Simulation summary

| crystal | symmetry | system | method | average outward displacement of the defect's nearest neighbors [Å] | maximum host-atom displacement Δr_max [Å] |
|---|---|---|---|---|---|
| GaAl2B2As5 | Imm2 | neutral Al vacancy (site 2 of 2), 50-atom cell | GGA-PBEsol | -0.315 | 0.420 |